Simulation summary

| compound | space group | case | functional | remark | result |
|---|---|---|---|---|---|
| NaVN2 | Cmce | - | the RPA on the volume (on PBEsol's orbitals) | - | volume by the RPA 14.58 Å³ per atom |
| Ta3Rh2IrSn3 | No. 44 | - | DFT (r2SCAN) | - | density 12.23 g/cm³; energy above competing phases 0 meV/atom; cohesive energy 6.30 eV/atom |
| SrNiSnH2 | No. 194 | - | DFT (r2SCAN) | - | largest atomic moment 0.13 μB; magnetisation 0.07 T; size of the spin polarisation at Fermi level 39 % |
| BaTeO3 | R3m | - | DFT (r2SCAN) | - | magnetic moment 0.00 μB/atom |
| Lu2Ni3B6 | No. 65 | - | DFT (PBE) | - | magnetic moment 0.00 μB/atom |
| KMn2O4 | P21/m | - | r2SCAN+U | - | density 3.73 g/cm³; energy above competing phases -50 meV/atom |
| PaNpF9 | P422 | - | hybrid DFT (HSE06) | - | band gap by HSE06 3.86 eV |
| FeO(OH)2 | P1 | - | r2SCAN+U | - | magnetic moment 0.00 μB/atom |
| HfTa2VO6 | No. 1 | spin-unpolarized | DFT (PBE) | - | formation energy -2.61 eV/atom |
| Nd2(O2)3 | R-3c | - | hybrid DFT (HSE06) | 4f levels left out | calculated least direct gap 5.75 eV |
| Cs2CuCrCl6 | No. 225 | - | r2SCAN+U | - | calculated least direct gap 1.10 eV |
| Li2Mg3Ge2 | No. 72 | - | DFT (r2SCAN) | - | density 2.91 g/cm³; energy above competing phases 19 meV/atom; cohesive energy 2.64 eV/atom |
| PdIn2I8 | C2/m | - | optB86b-vdW | - | magnetic moment 0.00 μB/atom |
| Cs3Co2H9 | No. 160 | - | DFT (r2SCAN) | - | volume 16.5 Å³/atom |
| CsRbH2 | No. 123 | - | r2SCAN+rVV10 | - | volume 29.0 Å³/atom |
| ScZn3P3 | No. 194 | - | hybrid DFT (HSE06) | - | calculated least direct gap 1.44 eV; density 4.27 g/cm³; energy above competing phases 30 meV/atom |